Computed values

A neutral Sr vacancy in SrSi2 (space group P4132) (24-atom cell) was studied in DFT-r2SCAN, where its mean outward shift of the defect site's first shell of neighbours equals 0.053 Å and its largest shift of a host atom equals 0.159 Å.
Hf<sub>Ti</sub><sup>0</sup> (site 1 of 2) in Ti<sub>3</sub>HfO<sub>8</sub> (space group P-4m2, tetragonal) (calculated in a cell of 48 atoms) was studied in DFT-PBE, where its mean outward shift of the defect site's first shell of neighbours equals 0.080 Å and its largest shift of a host atom equals 0.107 Å.
Within DFT-PBE, Sb<sub>Al</sub><sup>0</sup> in AlGaSb<sub>2</sub> (space group R3m, rhombohedral) (calculated in a cell of 28 atoms) is found to have a mean outward shift of the defect site's first shell of neighbours of 0.261 Å and a largest shift of a host atom of 0.280 Å.
V<sub>S</sub><sup>0</sup> in TeSO<sub>6</sub> (space group R-3, rhombohedral) (calculated in a cell of 32 atoms) was studied in DFT-PBEsol, where its mean outward shift of the defect site's first shell of neighbours equals 0.034 Å and its largest shift of a host atom equals 0.134 Å.
A neutral Ga-on-P antisite in Ga2AsP (space group P-4m2) (32-atom cell) was studied in DFT-PBE, where its mean outward shift of the defect site's first shell of neighbours equals 0.082 Å and its largest shift of a host atom equals 0.088 Å.
In<sub>Sn</sub><sup>0</sup> in SnInNb<sub>6</sub> (space group Pm-3, cubic) (calculated in a cell of 32 atoms) was studied in DFT-PBEsol, where its mean outward shift of the defect site's first shell of neighbours equals 0.012 Å and its largest shift of a host atom equals 0.013 Å.
Within DFT-PBE, a neutral As-on-Sb antisite (site 1 of 3) in In6AsSb5 (space group P-4m2) (24-atom cell) is found to have a mean outward shift of the defect site's first shell of neighbours of -0.130 Å and a largest shift of a host atom of 0.133 Å.
Ga<sub>Ir</sub><sup>0</sup> in CsCl-type GaIr (space group Pm-3m, cubic) (calculated in a cell of 32 atoms) was studied in DFT-PBEsol, where its mean outward shift of the defect site's first shell of neighbours equals 0.036 Å and its largest shift of a host atom equals 0.036 Å.
A neutral Si-on-Cu antisite in ZrCuSiP (space group P4/nmm) (32-atom cell) was studied in DFT-PBEsol, where its mean outward shift of the defect site's first shell of neighbours equals 0.021 Å and its largest shift of a host atom equals 0.114 Å.
V<sub>Ba</sub><sup>0</sup> in orthorhombic barium chloride (calculated in a cell of 24 atoms) was studied in DFT-PBE, where its mean outward shift of the defect site's first shell of neighbours equals 0.110 Å and its largest shift of a host atom equals 0.705 Å.
Within DFT-PBE, V<sub>Zn</sub><sup>0</sup> (site 2 of 5) in Zn<sub>5</sub>CdO<sub>6</sub> (space group P3m1, trigonal) (calculated in a cell of 36 atoms) is found to have a mean outward shift of the defect site's first shell of neighbours of 0.289 Å and a largest shift of a host atom of 0.297 Å.
A neutral Ag vacancy (next to 1 S and 5 Se) in Ag4Bi4Se7S (space group R3m) (32-atom cell) was studied in DFT-PBEsol, where its mean outward shift of the defect site's first shell of neighbours equals 0.068 Å and its largest shift of a host atom equals 0.173 Å.
In<sub>Sb</sub><sup>0</sup> (next to 3 Al and 1 In) in AlInSb<sub>2</sub> (space group P3m1, trigonal) (calculated in a cell of 36 atoms) was studied in DFT-PBEsol, where its mean outward shift of the defect site's first shell of neighbours equals -0.034 Å and its largest shift of a host atom equals 0.179 Å.
A neutral Sb-on-In antisite in InAl2Sb3 (space group P3m1) (24-atom cell) was studied in DFT (LDA), where its mean outward shift of the defect site's first shell of neighbours equals 0.156 Å and its largest shift of a host atom equals 0.305 Å.
Within DFT-PBE, V<sub>Al</sub><sup>0</sup> in AlGaAsSb (space group Pmm2, orthorhombic) (calculated in a cell of 32 atoms) is found to have a mean outward shift of the defect site's first shell of neighbours of -0.291 Å and a largest shift of a host atom of 0.482 Å.
Within DFT-PBEsol, V<sub>Ni</sub><sup>0</sup> in NiFe<sub>7</sub> (space group Cmmm, orthorhombic) (calculated in a cell of 32 atoms) is found to have a mean outward shift of the defect site's first shell of neighbours of -0.089 Å and a largest shift of a host atom of 0.090 Å.
V<sub>In</sub><sup>0</sup> in rock-salt indium phosphide (calculated in a cell of 32 atoms) was studied in DFT-PBEsol, where its mean outward shift of the defect site's first shell of neighbours equals 0.140 Å and its largest shift of a host atom equals 0.140 Å.
Within rVV10, a neutral Te vacancy (next to 3 Sb) in GeSb2Se2Te2 (space group R3m) (28-atom cell) is found to have a mean outward shift of the defect site's first shell of neighbours of -0.180 Å and a largest shift of a host atom of 0.390 Å.
Within r²SCAN+D3(BJ), a neutral Sn-on-Te antisite (next to 2 Hf and 1 Sn) in HfSnSe2Te2 (space group Pm) (24-atom cell) is found to have a mean outward shift of the defect site's first shell of neighbours of -0.136 Å and a largest shift of a host atom of 0.934 Å.
A neutral O vacancy (site 2 of 3) in θ-Al2O3 (space group C2/m) (30-atom cell) was studied in DFT-PBEsol, where its mean outward shift of the defect site's first shell of neighbours equals -0.081 Å and its largest shift of a host atom equals 0.149 Å.
V<sub>Al</sub><sup>0</sup> (next to 9 Al and 5 Ru) in Al<sub>3</sub>Ru<sub>2</sub> (space group I4/mmm, tetragonal) (calculated in a cell of 25 atoms) was studied in DFT-r2SCAN, where its mean outward shift of the defect site's first shell of neighbours equals -0.031 Å and its largest shift of a host atom equals 0.203 Å.
Hg<sub>Zn</sub><sup>0</sup> in ZnHgSe<sub>2</sub> (space group R3m, rhombohedral) (calculated in a cell of 28 atoms) was studied in DFT-r2SCAN, where its mean outward shift of the defect site's first shell of neighbours equals 0.180 Å and its largest shift of a host atom equals 0.181 Å.
Within DFT (LDA), V<sub>Be</sub><sup>0</sup> (site 1 of 3) in CuBe<sub>3</sub> (space group C2/m, monoclinic) (calculated in a cell of 24 atoms) is found to have a mean outward shift of the defect site's first shell of neighbours of -0.029 Å and a largest shift of a host atom of 0.198 Å.
Within DFT (LDA), Ga<sub>P</sub><sup>0</sup> in hexagonal gallium phosphide (calculated in a cell of 36 atoms) is found to have a mean outward shift of the defect site's first shell of neighbours of 0.058 Å and a largest shift of a host atom of 0.091 Å.
Within DFT-PBEsol, V<sub>N</sub><sup>0</sup> (next to 6 Hf) in InZrHf<sub>6</sub>N<sub>8</sub> (space group I4/mmm, tetragonal) (calculated in a cell of 32 atoms) is found to have a mean outward shift of the defect site's first shell of neighbours of 0.032 Å and a largest shift of a host atom of 0.042 Å.
Within DFT-PBE, Hf<sub>Ti</sub><sup>0</sup> in Ti<sub>2</sub>HfN<sub>3</sub> (space group I4/mmm, tetragonal) (calculated in a cell of 30 atoms) is found to have a mean outward shift of the defect site's first shell of neighbours of 0.024 Å and a largest shift of a host atom of 0.043 Å.
Within DFT-PBEsol, a neutral N vacancy (next to 2 Al and 2 B) in GaAl2B3N6 (space group Cm) (36-atom cell) is found to have a mean outward shift of the defect site's first shell of neighbours of 0.018 Å and a largest shift of a host atom of 0.288 Å.
V<sub>Si</sub><sup>0</sup> in Ge<sub>2</sub>SiN<sub>4</sub> (space group P2<sub>1</sub>/m, monoclinic) (calculated in a cell of 28 atoms) was studied in DFT (LDA), where its mean outward shift of the defect site's first shell of neighbours equals 0.057 Å and its largest shift of a host atom equals 0.277 Å.
Within DFT-PBEsol, V<sub>In</sub><sup>0</sup> in In<sub>4</sub>ZnCdO<sub>8</sub> (space group F-43m, cubic) (calculated in a cell of 28 atoms) is found to have a mean outward shift of the defect site's first shell of neighbours of 0.204 Å and a largest shift of a host atom of 0.262 Å.
Within DFT-PBEsol, V<sub>O</sub><sup>0</sup> (6-fold site) in Zr<sub>2</sub>PbBaO<sub>6</sub> (space group Amm2, orthorhombic) (calculated in a cell of 30 atoms) is found to have a mean outward shift of the defect site's first shell of neighbours of 0.111 Å and a largest shift of a host atom of 0.393 Å.
Within DFT-r2SCAN, V<sub>N</sub><sup>0</sup> in Ba<sub>3</sub>N (space group P-31m, trigonal) (calculated in a cell of 24 atoms) is found to have a mean outward shift of the defect site's first shell of neighbours of 0.242 Å and a largest shift of a host atom of 0.253 Å.
V<sub>Sb</sub><sup>0</sup> (site 4 of 6) in Al<sub>5</sub>GaSb<sub>6</sub> (space group Cm, monoclinic) (calculated in a cell of 36 atoms) was studied in DFT-PBEsol, where its mean outward shift of the defect site's first shell of neighbours equals -0.416 Å and its largest shift of a host atom equals 0.862 Å.